DFT results

Task: estimate the LDA result for SnAlBa3F5 (space group No. 166).
Answer: net spin moment 0.00 μB per atom

Task: estimate the r²SCAN result for EuSF (space group No. 129).
Answer: D_calc 6.36 g/cm³, signed distance to the hull of all other phases (positive above) 76 meV/atom, crystal binding energy relative to isolated atoms 4.91 eV/atom and Fermi-level density of states 0.89 per eV per atom
When it is measured, the density is 6.669 g/cm³ (tetragonal PbFCl type, X-ray density).

Q: What does VASP (PBE, rigid bands) give for the H/Si5/H film (ε = +2.1%, ps = 2.5×10¹³ cm⁻²)?
A: The Stark-induced change in the band gap is -53 meV.

Q: What does r²SCAN give for TcLaSi (space group No. 198)?
A: The calculated bandgap is 0.00 eV.

Task: estimate the r²SCAN result for the (001) surface of CaOsIrSi2 (space group I-4m2).
Answer: γ_surf 1.20 J m-2

Q: What does HSE (32% exact exchange) give for Se-doped Al38Ga6In4N48 under −1% strain?
A: The formation energy ΔEf from strain-free parent binaries is 66 meV per cation.

Task: estimate the r2SCAN+rVV10 result for CuSr2Si (space group No. 194).
Answer: formation energy -0.35 eV/atom

Task: estimate the r2SCAN+rVV10 result for the (100) facet of PdCs2Br4 (space group No. 123).
Answer: γ_surf 0.20 J m-2